PBEsol run on orthorhombic KCNS, +3% uniaxial deformation along [100] finished: maximum first-shell N–neighbour separation r_max = 1.193 Å, avg. transverse strain ε_T = -0.854 %
r2SCAN+rVV10 run on La2NiS4 (Fmmm) (remark: doubtful: it includes the strain energy of another functional's geometry) finished: E_f = -2.0 eV atom⁻¹
PET-OMAD-S (machine-learned potential) run on TaWS5 (C2/c, No. 15) finished: V/N = 21 Å3/atom
rVV10 run on Si2HCl5 (P21/c, No. 14), +1.2% uniaxial deformation along [001] finished: calculated VBM–CBM gap = 4.6 eV
mBJ run on Sn3Si (Imm2, No. 44), 1 GPa (remark: doubtful: the gap is so narrow that the bands may be crossed or inverted) finished: calculated minimum vertical band gap = 0.062 eV
PET-MAD-S 1.6+D3(BJ) (machine-learned potential) run on SiCl2F3I (Cmce, No. 64), 0.5 GPa finished: V/N = 22 Å3/atom
MACE-MPA-0 (machine-learned potential) run on V2MoO6 (P-31m, No. 162) finished: V/N = 11 Å3/atom
HSE06 run on Pb3STe2 (Immm, No. 71) finished: maximum first-shell Pb–neighbour separation r_max = 3.266 Å
SevenNet-l3i5 (machine-learned potential) run on monoclinic NbTe2, +2.25% [010] uniaxial strain, lateral dimensions fixed finished: E_strain = 2.527 meV atom⁻¹, σ (uniaxial, tension positive) = 1.246 GPa
HSE06+D3(BJ) run on C5H4N2O3Te2 (P-1) (remark: doubtful) finished: m_e* = 2.04 m₀
r2SCAN+SOC run on FePt (R-3m) finished: electronic density of states near the Fermi level (within about 0.2 eV) = 0.804 states/eV per atom, largest atomic spin magnetic moment = 3.130 Bohr magnetons, magnitude of the largest atomic orbital magnetic moment = 0.077 Bohr magnetons, relative energy E_rel (reference: P4/mmm structure) = 143.6 meV atom⁻¹; vs measured: FePt (CuAuI type, P4/mmm): ordered moment = 2.8 μB (for Fe, 300 K, atomically ordered)
HSE06 run on La2Cr2CSi2 (I4/mmm, No. 139), 6 GPa finished: electronic density of states near the Fermi level (within about 0.2 eV) = 0.481 states/eV per atom
vdW-DF2 run on Ca2MgNi4Al3 (P-4m2, No. 115) finished: electronic density of states near the Fermi level (within about 0.2 eV) = 0.575 states/eV per atom
HSE06 run on Ru4PdGa5 (P4/mmm, No. 123) finished: V/N = 14 Å3/atom
r2SCAN run on Mg7MnO8 (P4/mmm, No. 123), +1% uniaxial deformation along [110] finished: a-axis length = 4.252 Å, unit-cell parameter c = 8.443 Å, density = 3.840 g/cm³, mean nearest-neighbour distance = 2.093 Å, shortest O–neighbor distance in the first coordination shell = 2.040 Å, maximum first-shell O–neighbour separation r_max = 2.182 Å
PBEsol run on TiVWCo9 (R3m, No. 160) finished: E_f = -0.2 eV atom⁻¹
HSE06 run on K2NiF4-type Ba2ZrO4, [001], [100] shear strain component = +4.5% finished: calculated VBM–CBM gap = 4.6 eV
r2SCAN run on Ti3PbO (Pm-3m, No. 221) finished: electronic density of states near the Fermi level (within about 0.2 eV) = 0.668 states/eV per atom, degree of spin polarisation around E_F = -1.50 %, G_Hill = 77.05 GPa, Hill Young's modulus E_H = 189.7 GPa, elastic tensor component C11 = 223.2 GPa, elastic tensor component C12 = 64.79 GPa
DD-r2SCANH run on PAt3 (R-3, No. 148), fixed AsAt3 cell finished: calculated minimum vertical band gap = 2.018 eV
r2SCAN run on La4CuO7 (C2/m, No. 12), +0.8% uniaxial deformation along [100] finished: V/N = 15 Å3/atom
PBEsol run on TiPtSi (P-62m, No. 189) finished: V/N = 15 Å3/atom
r2SCAN run on Zr2TiPd2Ni2As4 (Pm, No. 6), +1.5% biaxial strain parallel to (001) finished: reflectance R at λ = 589 nm = 51.15 %, RI at 589 nm = 3.466, extinction coefficient at 589 nm = 2.905, RI at 193 nm = 1.833, extinction coefficient at 193 nm = 2.027
HSE06 run on UOsB4 (Cmmm, No. 65) (remark: doubtful: it includes the strain energy of another functional's geometry) finished: E_f = -0.6 eV atom⁻¹
HSE06+D3 run on Kr (Fm-3m), at 2 GPa finished: a-axis length = 5.339 Å, density = 3.658 g/cm³, mean nearest-neighbour distance = 3.775 Å, shortest Kr–neighbor distance in the first coordination shell = 3.775 Å, maximum first-shell Kr–neighbour separation r_max = 3.775 Å, ΔV/V = -30.31 %; vs measured: Kr (fcc, Fm-3m) at ambient pressure: a = 5.721 Å (58 K); Kr (solid, Fm-3m) at ambient pressure: density = 2823 kg/m³ (117 K)
r2SCAN run on TiRhAgAl (I-4m2, No. 119) finished: electronic density of states near the Fermi level (within about 0.2 eV) = 0.802 states/eV per atom, mean Fermi velocity ⟨v_F⟩ = 2.684 10⁵ m/s
PET-OMat-S (machine-learned potential) run on Pd2AuAgSn4 (P-3m1, No. 164), +1% uniaxial deformation along [0001] finished: E_strain = 0.350 meV atom⁻¹, σ (uniaxial, tension positive) = 0.445 GPa
HSE06 run on Sr3ZnSb2O9 (P-3m1, No. 164) finished: calculated VBM–CBM gap = 2.4 eV
HSE06 run on Ba2Cu2BiSb (P-4m2, No. 115) (remark: doubtful) finished: m_e* = 0.28 m₀
PET-OMat-S (machine-learned potential) run on Ag7Ni3 (C2/m) finished: bulk modulus K = 106 GPa
LAK run on MgSc2N (P63/mmc), +3% biaxial strain in the (0001) plane finished: electronic density of states near the Fermi level (within about 0.2 eV) = 0.893 states/eV per atom
r2SCAN run on MgAl2TiO6 (P-3m1, No. 164) finished: V/N = 11 Å3/atom
evGW0@r2SCAN run on Cs4NaLiB2P4 (Cm, No. 8) finished: calculated VBM–CBM gap = 3.3 eV